underdense amorphous InGaZnO4 of density 5.24 g/cm³, 11 O atoms (those within 4 Å of the defect) at an O vacancy (charge 0; the missing O was bonded to 1 In and 2 Zn; nearest metals In at 1.7 Å, Zn at 1.7 Å, Zn at 2.9 Å, Ga at 3.1 Å and Ga at 3.3 Å) by DFT-r2SCAN (remark: not checked against measurements; a learned potential made the glass) => initial-state ⟨EB(defect) − EB(no defect)⟩ for the O 1s level of the same atoms 0.11 eV